compound; case; functional; remark; energy of the molecule beside the bond before it reacts (relative to the free gas and the empty glass) [eV]
amorphous GeSe; reaction Ge-Ge + NH3 → Ge-NH2 + H-Ge of one molecule with one Ge-Ge bond, at one 2.47 Å bond picked as typical, with the attacked Ge bonded to 2 Se and 2 Ge, and the leaving Ge to 2 Se and 2 Ge at angles of 91°, 102° and 151° to the bond; r²SCAN+rVV10; "not checked against measurements; a learned potential made the glass"; -0.05